ferroelectric orthorhombic hafnium dioxide, substitutional C on the O site (C_O), charge -1, spin 1/2, on the O site with 4 Hf at a mean 2.18 Å, about C1 symmetry, nucleus: O with 4 Hf at 2.14 to 2.25 Å, 2.52 Å from the atom with the most spin | DFT-HSE06 (remark: the electron may be partly the host's own) | ¹⁷O principal hyperfine coupling constant (smallest in magnitude): -19.7 MHz | ¹⁷O principal hyperfine coupling constant (middle by magnitude): -19.8 MHz | ¹⁷O principal hyperfine coupling constant (largest in magnitude): -48.9 MHz | core correction A1c to the ¹⁷O Fermi-contact hyperfine coupling: 7.51 MHz
corundum (aluminium oxide), Fe at an interstitial site (Fe_i), charge +3, spin 1/2, about Ci symmetry, nucleus: O with 1 Fe at 1.88 Å and 4 Al at 1.91 to 2.15 Å, 1.88 Å from the atom with the most spin, mean of 2 alike | DFT-HSE06 | ¹⁷O principal hyperfine coupling constant (smallest in magnitude): 1.37 MHz | ¹⁷O principal hyperfine coupling constant (middle by magnitude): -6.56 MHz | ¹⁷O principal hyperfine coupling constant (largest in magnitude): 7.02 MHz | core correction A1c to the ¹⁷O Fermi-contact hyperfine coupling: -0.28 MHz
α-quartz silicon dioxide, P–Mg defect pair (P_Si–Mg_Si), charge 0, spin 1/2, about C1 symmetry, nucleus: O with 2 Si at 1.60 to 1.62 Å, 2.57 Å from the atom with the most spin | DFT-HSE06 (remark: HSE06, which gave the structure, may spread the hole too far) | ¹⁷O principal hyperfine coupling constant (smallest in magnitude): 7.75 MHz | ¹⁷O principal hyperfine coupling constant (middle by magnitude): 7.81 MHz | ¹⁷O principal hyperfine coupling constant (largest in magnitude): -22.8 MHz | core correction A1c to the ¹⁷O Fermi-contact hyperfine coupling: 8.33 MHz